Simulation summary

beta-BiAsO<sub>4</sub>, biaxially strained by -1.5% in the (110) plane | DFT (PBEsol) | static permittivity: 27.5
InGaTeS<sub>5</sub> (P1) | DFT (PBEsol) (remark: doubtful: it relaxed to a cell whose proportions differ from the given one's by over 8%) | static permittivity: 15.5
Cs2CaCdSb2 (P-4m2) | DFT (PBEsol) (remark: doubtful) | static permittivity: 13.3
cesium lithium sulfide (CsLiS) (P4/nmm) | DFT (PBEsol) | static permittivity: 9.4